With LDA, we obtain for a (10-10)-oriented film of magnesium scandium tin oxide MgSc2SnO6 (about 9 Å thick, orientation given in the ordered crystal's axes, with indium in place of the outermost scandium) an electron affinity of 5.35 eV. With r²SCAN, we obtain for the (11-20) surface of AlB3As4 [R3m] (7.0 Å film) an electron affinity of 4.52 eV. Calculations on a (010)-oriented film of MgSiPAs (~8 Å thick ({110} of the parent tetragonal lattice), outermost As replaced by Bi) with mBEEF yield an electron affinity of 4.12 eV. Calculations on a (001)-oriented surface of monoclinic cesium silver sulfide CsAgS3 [No. 15] (slab thickness = 10.3 Å) with r²SCAN yield an electron affinity of 2.91 eV. Calculations on the (100) surface of PbB2Se4 [I422] (3.7 Å film) with LDA yield an electron affinity of 4.73 eV. Calculations on the (100) surface of CaSn2Te3 [Immm] (11.2 Å film) with r2SCAN+SOC yield an electron affinity of 3.76 eV. With optPBE-vdW, we obtain for a (010)-oriented surface of orthorhombic FrPbBi intermetallic [No. 44] (slab thickness = 14.3 Å) an electron affinity of 3.11 eV. Calculations on the (11-20) surface of Cs2LiIrBr6 [P-3m1] (11.2 Å film) with PBEsol yield an electron affinity of 3.74 eV. Calculations on the (110) surface of MgGa2GeO6 [C2/c] (12.9 Å film) with GAM yield an electron affinity of 4.76 eV. With PBEsol, we obtain for a (110)-oriented film of potassium lithium tin telluride K2Li2SnTe4 (about 9 Å thick, orientation given in the ordered crystal's axes, with selenium in place of the outermost tellurium) an electron affinity of 3.97 eV. With rVV10, we obtain for a sheet of LiInI4O12 [P-1] (1 layer) an electron affinity of 4.11 eV. Calculations on the (001) surface of Y2Sc5N7 [C2/m] (14.3 Å film) with r²SCAN yield an electron affinity of 3.37 eV. Calculations on a (11-20)-oriented surface of rhombohedral InCdPSe [No. 160] (slab thickness = 10.5 Å) with r²SCAN yield an electron affinity of 4.15 eV. Calculations on the (11-20) surface of NaIrS2 [P-3m1] (9.1 Å film) with LAK yield an electron affinity of 4.11 eV. Calculations on the (010) surface of BeCdHgTe3 [Cm] (4.3 Å film) with PBEsol yield an electron affinity of 3.43 eV. With revTPSS, we obtain for a 2D form of ScSb3Se4Te2 (remark: doubtful) an electron affinity of 4.79 eV.